Simulation summary

compound & symmetry & case & functional & remark & result \\
\hline
beta-Ga2O3 & - & F substitutional on O complexed with a Ga vacancy defect, 4 O around the Ga site (mean 1.84 Å) and 3 Ga around the O site (mean 1.91 Å), M = 1 μ_B for charge -1, 0 μ_B for charge -2, charge -1 in its metastable form & DD-r2SCAN & such values missed their lab check & Franck–Condon relaxation energy in charge state -1 after a vertical transition from charge state -2 1.35 eV; Huang–Rhys factor S for relaxation in charge state -1 from the geometry of charge state -2 32; energy of the effective phonon mode at charge -1, 1D configuration coordinate for the -1/-2 transition 37 meV; Franck–Condon relaxation energy in charge state -2 after a vertical transition from charge state -1 1.46 eV; Huang–Rhys factor S for relaxation in charge state -2 from the geometry of charge state -1 32; energy of the effective phonon mode at charge -2, 1D configuration coordinate for the -1/-2 transition 41 meV \\
zinc-blende GaAs & F-43m & C on As's site next to a vacancy of As, net spin 1 μB at charge -1 and 0 μB at charge -2 & HISS & one charge is never the lowest (negative U); the pair isn't bound at some charges; such values missed their lab check & Franck–Condon relaxation energy in charge state -1 after a vertical transition from charge state -2 0.91 eV; Franck–Condon relaxation energy in charge state -2 after a vertical transition from charge state -1 0.45 eV \\
anatase TiO2 & I41/amd & Ni on Ti's site, net spin 2 μB at charge +2 and 1 μB at charge +1 & HSE & the same atoms are lower as another defect; from an extrapolated curve; such values missed their lab check & Franck–Condon relaxation energy in charge state +2 after a vertical transition from charge state +1 1.13 eV; Huang–Rhys factor S for relaxation in charge state +2 from the geometry of charge state +1 28 \\
4H-SiC & - & vanadium substitutional on Si complexed with H in an interstitial position, quasi-cubic Si site, spin moment 1 μB in charge state -1 and 2 μB in charge state -2 & DD-r2SCAN & such values missed their lab check & Franck–Condon relaxation energy in charge state -1 after a vertical transition from charge state -2 0.36 eV; Huang–Rhys factor S for relaxation in charge state -1 from the geometry of charge state -2 4.1; energy of the effective phonon mode at charge -1, 1D configuration coordinate for the -1/-2 transition 79 meV; Franck–Condon relaxation energy in charge state -2 after a vertical transition from charge state -1 0.36 eV; Huang–Rhys factor S for relaxation in charge state -2 from the geometry of charge state -1 4.2; energy of the effective phonon mode at charge -2, 1D configuration coordinate for the -1/-2 transition 77 meV \\
zinc-blende CdTe & F-43m & Ge on Cd's site, net spin 1 μB at charge +1 and 0 μB at charge 0 & DD-r2SCAN & such values missed their lab check & Franck–Condon relaxation energy in charge state +1 after a vertical transition from charge state 0 0.28 eV; Huang–Rhys factor S for relaxation in charge state +1 from the geometry of charge state 0 22; energy of the effective phonon mode at charge +1, 1D configuration coordinate for the +1/0 transition 12 meV; Franck–Condon relaxation energy in charge state 0 after a vertical transition from charge state +1 0.31 eV; Huang–Rhys factor S for relaxation in charge state 0 from the geometry of charge state +1 24; energy of the effective phonon mode at charge 0, 1D configuration coordinate for the +1/0 transition 12 meV \\
monoclinic ZrO2 & P21/c, #14 & Be substitutional on Zr, overall spin moment 0 μB when the defect charge is 0, 1 μB when it is -1, metastable arrangement when it is -1 & DD-r2SCAN & it has rearranged away from the named sites; the same atoms are lower as another defect; one charge is never the lowest (negative U); from an extrapolated curve; such values missed their lab check & Franck–Condon relaxation energy in charge state 0 after a vertical transition from charge state -1 3.12 eV; Franck–Condon relaxation energy in charge state -1 after a vertical transition from charge state 0 4.18 eV \\
baddeleyite-type HfO2 & - & N substitutional on O complexed with an O vacancy defect, at O sites with 4 Hf neighbors (average 2.20 Å) and 4 Hf neighbors (average 2.20 Å), spin moment 0 μB in the -1 charge state and 1 μB in the -2 charge state, with the -2 charge state in a metastable structure & HISS & the pair isn't bound at some charges; from an extrapolated curve; such values missed their lab check & Franck–Condon relaxation energy in charge state -2 after a vertical transition from charge state -1 0.75 eV; Huang–Rhys factor S for relaxation in charge state -2 from the geometry of charge state -1 20 \\
ordered Hf0.5Zr0.5O2 & Pc, #7 & Sc substitutional on Hf complexed with H in an interstitial position, spin magnetic moments of 0 and 1 μB in charge states 0 and -1, respectively & HSE & one charge is never the lowest (negative U); such values missed their lab check & Franck–Condon relaxation energy in charge state 0 after a vertical transition from charge state -1 1.14 eV; Huang–Rhys factor S for relaxation in charge state 0 from the geometry of charge state -1 22; energy of the effective phonon mode at charge 0, 1D configuration coordinate for the 0/-1 transition 46 meV; energy of the effective phonon mode at charge -1, 1D configuration coordinate for the 0/-1 transition 41 meV \\
low quartz (SiO2) & - & F substitutional on O complexed with a Hf substitutional on Si, overall spin moment 0 μB when the defect charge is +1, 1 μB when it is 0, metastable arrangement when it is 0 & HSE & it has rearranged away from the named sites; one charge is never the lowest (negative U); such values missed their lab check & Franck–Condon relaxation energy in charge state +1 after a vertical transition from charge state 0 1.95 eV \\
wurtzite GaN & P63mc, #186 & B substitutional on Ga complexed with a Li substitutional on Ga, overall spin moment 1 μB when the defect charge is +1, 0 μB when it is 0, metastable arrangement when it is 0 & r²SCAN & the same atoms are lower as another defect; the spin is unsure; such values missed their lab check & Franck–Condon relaxation energy in charge state +1 after a vertical transition from charge state 0 0.98 eV; Huang–Rhys factor S for relaxation in charge state +1 from the geometry of charge state 0 34; energy of the effective phonon mode at charge +1, 1D configuration coordinate for the +1/0 transition 26 meV; Franck–Condon relaxation energy in charge state 0 after a vertical transition from charge state +1 1.08 eV; Huang–Rhys factor S for relaxation in charge state 0 from the geometry of charge state +1 33; energy of the effective phonon mode at charge 0, 1D configuration coordinate for the +1/0 transition 29 meV \\
Si-I & - & Au substitutional complexed with Mn in an interstitial position, spin magnetic moments of 3 and 4 μB in charge states +1 and 0, respectively & HISS & may be a broken-symmetry spin state; such values missed their lab check & Franck–Condon relaxation energy in charge state +1 after a vertical transition from charge state 0 0.11 eV; Huang–Rhys factor S for relaxation in charge state +1 from the geometry of charge state 0 5.6; energy of the effective phonon mode at charge +1, 1D configuration coordinate for the +1/0 transition 20 meV; Franck–Condon relaxation energy in charge state 0 after a vertical transition from charge state +1 0.11 eV; Huang–Rhys factor S for relaxation in charge state 0 from the geometry of charge state +1 5.5; energy of the effective phonon mode at charge 0, 1D configuration coordinate for the +1/0 transition 20 meV \\
wurtzite ZnO & - & Sn substitutional on Zn complexed with H in an interstitial position, overall spin moment 0 μB when the defect charge is +3, 1 μB when it is +2, metastable arrangement when it is +3 & r²SCAN & one charge is never the lowest (negative U); the pair isn't bound at some charges; such values missed their lab check & Franck–Condon relaxation energy in charge state +3 after a vertical transition from charge state +2 1.68 eV \\
2H-AlN & - & Pd substitutional on Al, spin magnetic moments of 1 and 2 μB in charge states +2 and +1, respectively & HISS & such values missed their lab check & Franck–Condon relaxation energy in charge state +2 after a vertical transition from charge state +1 0.61 eV; Huang–Rhys factor S for relaxation in charge state +2 from the geometry of charge state +1 8.6; energy of the effective phonon mode at charge +2, 1D configuration coordinate for the +2/+1 transition 60 meV; Franck–Condon relaxation energy in charge state +1 after a vertical transition from charge state +2 0.69 eV; Huang–Rhys factor S for relaxation in charge state +1 from the geometry of charge state +2 9.5; energy of the effective phonon mode at charge +1, 1D configuration coordinate for the +2/+1 transition 63 meV \\
rutile SnO2 & - & Mg substitutional on Sn, spin magnetic moments of 2 and 1 μB in charge states 0 and -1, respectively & DD-r2SCAN & such values missed their lab check & Franck–Condon relaxation energy in charge state 0 after a vertical transition from charge state -1 1.23 eV; Huang–Rhys factor S for relaxation in charge state 0 from the geometry of charge state -1 37; energy of the effective phonon mode at charge 0, 1D configuration coordinate for the 0/-1 transition 29 meV; Franck–Condon relaxation energy in charge state -1 after a vertical transition from charge state 0 1.39 eV; Huang–Rhys factor S for relaxation in charge state -1 from the geometry of charge state 0 37; energy of the effective phonon mode at charge -1, 1D configuration coordinate for the 0/-1 transition 33 meV \\
sinoite (Si2N2O) & - & Cu substitutional on Si, spin magnetic moments of 4 and 3 μB in charge states +1 and 0, respectively & DD-r2SCAN & such values missed their lab check & Franck–Condon relaxation energy in charge state +1 after a vertical transition from charge state 0 0.94 eV; Huang–Rhys factor S for relaxation in charge state +1 from the geometry of charge state 0 15; energy of the effective phonon mode at charge +1, 1D configuration coordinate for the +1/0 transition 53 meV; Franck–Condon relaxation energy in charge state 0 after a vertical transition from charge state +1 1.00 eV; Huang–Rhys factor S for relaxation in charge state 0 from the geometry of charge state +1 14; energy of the effective phonon mode at charge 0, 1D configuration coordinate for the +1/0 transition 60 meV \\
bixbyite In2O3 & Ia-3, #206 & As substitutional on O, overall spin moment 0 μB when the defect charge is +3, 1 μB when it is +2, metastable arrangement when it is +3 & DD-r2SCAN & it has rearranged away from the named sites; a lower electronic state was found; one charge is never the lowest (negative U); such values missed their lab check & Franck–Condon relaxation energy in charge state +3 after a vertical transition from charge state +2 2.36 eV \\
beta-Si3N4 & - & Al substitutional on Si complexed with a Si-on-N antisite defect, N site with Si coordination number 3 and average bond distance 1.73 Å, supercell moment 0 μB for charge 0, 1 μB for charge -1, metastable atomic arrangement for charge -1 & HISS & one charge is never the lowest (negative U); the pair isn't bound at some charges; such values missed their lab check & Franck–Condon relaxation energy in charge state 0 after a vertical transition from charge state -1 1.29 eV; Huang–Rhys factor S for relaxation in charge state 0 from the geometry of charge state -1 22; energy of the effective phonon mode at charge 0, 1D configuration coordinate for the 0/-1 transition 52 meV; Franck–Condon relaxation energy in charge state -1 after a vertical transition from charge state 0 1.52 eV; Huang–Rhys factor S for relaxation in charge state -1 from the geometry of charge state 0 45; energy of the effective phonon mode at charge -1, 1D configuration coordinate for the 0/-1 transition 31 meV \\
HfSiO4 & I41/amd & Sb on Hf's site, net spin 1 μB at charge 0 and 0 μB at charge -1 & HISS & one charge is never the lowest (negative U); such values missed their lab check & Franck–Condon relaxation energy in charge state 0 after a vertical transition from charge state -1 1.25 eV; Huang–Rhys factor S for relaxation in charge state 0 from the geometry of charge state -1 22; energy of the effective phonon mode at charge 0, 1D configuration coordinate for the 0/-1 transition 50 meV; Franck–Condon relaxation energy in charge state -1 after a vertical transition from charge state 0 1.36 eV; Huang–Rhys factor S for relaxation in charge state -1 from the geometry of charge state 0 24; energy of the effective phonon mode at charge -1, 1D configuration coordinate for the 0/-1 transition 50 meV \\
antiferrodistortive SrTiO3 & - & Cr substitutional on Ti, spin magnetic moments of 2 and 3 μB in charge states 0 and -1, respectively & DD-r2SCAN & depends on the cell's size; may include a distortion of the host itself; such values missed their lab check & Franck–Condon relaxation energy in charge state 0 after a vertical transition from charge state -1 1.05 eV; Huang–Rhys factor S for relaxation in charge state 0 from the geometry of charge state -1 23; energy of the effective phonon mode at charge 0, 1D configuration coordinate for the 0/-1 transition 37 meV; Franck–Condon relaxation energy in charge state -1 after a vertical transition from charge state 0 1.20 eV; Huang–Rhys factor S for relaxation in charge state -1 from the geometry of charge state 0 26; energy of the effective phonon mode at charge -1, 1D configuration coordinate for the 0/-1 transition 39 meV \\
InGaZnO4 & P2/m, #10 & Hf substitutional on In complexed with a W substitutional on In, cations ordered, sites In with 6 O at a mean 2.19 Å and In with 6 O at a mean 2.19 Å, net moment 1 μB at charge +3 and 2 μB at charge +2, taken in its metastable configuration at charge +2 & HSE & the pair isn't bound at some charges; such values missed their lab check & Franck–Condon relaxation energy in charge state +3 after a vertical transition from charge state +2 0.97 eV; Huang–Rhys factor S for relaxation in charge state +3 from the geometry of charge state +2 39; energy of the effective phonon mode at charge +3, 1D configuration coordinate for the +3/+2 transition 20 meV; energy of the effective phonon mode at charge +2, 1D configuration coordinate for the +3/+2 transition 23 meV; emission FWHM at 0 K for hole capture in charge state +2 0.40 eV \\
zinc-blende SiGe & F-43m & Cu on Si's site, an ordered alloy, net spin 1 μB at charge 0 and 0 μB at charge -1 & r²SCAN & the spin is unsure; such values missed their lab check & Franck–Condon relaxation energy in charge state 0 after a vertical transition from charge state -1 0.03 eV; Huang–Rhys factor S for relaxation in charge state 0 from the geometry of charge state -1 3.7; energy of the effective phonon mode at charge 0, 1D configuration coordinate for the 0/-1 transition 9 meV; Franck–Condon relaxation energy in charge state -1 after a vertical transition from charge state 0 0.04 eV; Huang–Rhys factor S for relaxation in charge state -1 from the geometry of charge state 0 3.2; energy of the effective phonon mode at charge -1, 1D configuration coordinate for the 0/-1 transition 12 meV \\
hexagonal La2O3 & P-3m1, #164 & Sn substitutional on La, overall spin moment 0 μB when the defect charge is +1, 1 μB when it is 0, metastable arrangement when it is 0 & DD-r2SCAN & one charge is never the lowest (negative U); such values missed their lab check & Franck–Condon relaxation energy in charge state +1 after a vertical transition from charge state 0 2.30 eV \\
zinc-blende BP & F-43m, #216 & Pd in an interstitial position & HSE & a lower state may be missing; unreliable, as a larger cell changes the relaxation energy greatly; this method missed its lab check on levels & lattice reorganization energy λ (e⁻ capture, initial q = +1) 0.46 eV; avg. phonon energy (e⁻ capture at q = +1) 38 meV \\
cubic ZnTe & - & Cu substitutional on Zn, spin magnetic moments of 1 and 0 μB in charge states 0 and -1, respectively & HISS & from an extrapolated curve; such values missed their lab check & Franck–Condon relaxation energy in charge state 0 after a vertical transition from charge state -1 0.08 eV; Huang–Rhys factor S for relaxation in charge state 0 from the geometry of charge state -1 6.1 \\
zircon (ZrSiO4) & - & O vacancy defect, spin magnetic moments of 1 and 0 μB in charge states +1 and 0, respectively & HISS & one charge is never the lowest (negative U); such values missed their lab check & Franck–Condon relaxation energy in charge state +1 after a vertical transition from charge state 0 1.50 eV; Huang–Rhys factor S for relaxation in charge state +1 from the geometry of charge state 0 35; energy of the effective phonon mode at charge +1, 1D configuration coordinate for the +1/0 transition 38 meV; Franck–Condon relaxation energy in charge state 0 after a vertical transition from charge state +1 1.46 eV; Huang–Rhys factor S for relaxation in charge state 0 from the geometry of charge state +1 32; energy of the effective phonon mode at charge 0, 1D configuration coordinate for the +1/0 transition 40 meV \\
periclase (MgO) & - & N substitutional on O, spin magnetic moments of 1 and 0 μB in charge states 0 and -1, respectively & HISS & from an extrapolated curve; such values missed their lab check & Franck–Condon relaxation energy in charge state 0 after a vertical transition from charge state -1 1.38 eV; Huang–Rhys factor S for relaxation in charge state 0 from the geometry of charge state -1 20 \\
sphalerite (ZnS) & - & N substitutional on S, spin magnetic moments of 0 and 1 μB in charge states +1 and 0, respectively & DD-r2SCAN & it has rearranged away from the named sites; such values missed their lab check & Franck–Condon relaxation energy in charge state 0 after a vertical transition from charge state +1 3.52 eV \\
zinc-blende GaP & F-43m & Ir on Ga's site, net spin 1 μB at charge +1 and 0 μB at charge 0 & DD-r2SCAN & the spin is unsure; a lower electronic state was found; such values missed their lab check & Franck–Condon relaxation energy in charge state +1 after a vertical transition from charge state 0 0.25 eV; Huang–Rhys factor S for relaxation in charge state +1 from the geometry of charge state 0 23; energy of the effective phonon mode at charge +1, 1D configuration coordinate for the +1/0 transition 10 meV; Franck–Condon relaxation energy in charge state 0 after a vertical transition from charge state +1 0.24 eV; Huang–Rhys factor S for relaxation in charge state 0 from the geometry of charge state +1 16; energy of the effective phonon mode at charge 0, 1D configuration coordinate for the +1/0 transition 14 meV \\
diamond (C) & - & Zr substitutional, spin magnetic moments of 0 and 1 μB in charge states 0 and -1, respectively & r²SCAN & from an extrapolated curve; such values missed their lab check & Franck–Condon relaxation energy in charge state -1 after a vertical transition from charge state 0 0.52 eV; Huang–Rhys factor S for relaxation in charge state -1 from the geometry of charge state 0 23 \\
cubic Y2O3 & - & Cu substitutional on Y, Y site with O coordination number 6 and average bond distance 2.28 Å, supercell moment 2 μB for charge 0, 1 μB for charge -1, metastable atomic arrangement for charge 0 & HISS & such values missed their lab check & Franck–Condon relaxation energy in charge state 0 after a vertical transition from charge state -1 1.30 eV; Huang–Rhys factor S for relaxation in charge state 0 from the geometry of charge state -1 35; energy of the effective phonon mode at charge 0, 1D configuration coordinate for the 0/-1 transition 32 meV; Franck–Condon relaxation energy in charge state -1 after a vertical transition from charge state 0 1.38 eV; Huang–Rhys factor S for relaxation in charge state -1 from the geometry of charge state 0 35; energy of the effective phonon mode at charge -1, 1D configuration coordinate for the 0/-1 transition 35 meV \\
α-Al2O3 & R-3c & vacancy of O next to a vacancy of O, net spin 0 μB at charge +2 and 1 μB at charge +1 & r²SCAN & such values missed their lab check & Franck–Condon relaxation energy in charge state +2 after a vertical transition from charge state +1 1.11 eV; Huang–Rhys factor S for relaxation in charge state +2 from the geometry of charge state +1 17; energy of the effective phonon mode at charge +2, 1D configuration coordinate for the +2/+1 transition 55 meV; Franck–Condon relaxation energy in charge state +1 after a vertical transition from charge state +2 1.11 eV; Huang–Rhys factor S for relaxation in charge state +1 from the geometry of charge state +2 17; energy of the effective phonon mode at charge +1, 1D configuration coordinate for the +2/+1 transition 55 meV \\
c-BN & - & N self-interstitial, spin magnetic moments of 1 and 0 μB in charge states 0 and -1, respectively & DD-r2SCAN & such values missed their lab check & Franck–Condon relaxation energy in charge state 0 after a vertical transition from charge state -1 0.63 eV; Huang–Rhys factor S for relaxation in charge state 0 from the geometry of charge state -1 5.3; energy of the effective phonon mode at charge 0, 1D configuration coordinate for the 0/-1 transition 109 meV; Franck–Condon relaxation energy in charge state -1 after a vertical transition from charge state 0 0.76 eV; Huang–Rhys factor S for relaxation in charge state -1 from the geometry of charge state 0 6.4; energy of the effective phonon mode at charge -1, 1D configuration coordinate for the 0/-1 transition 111 meV \\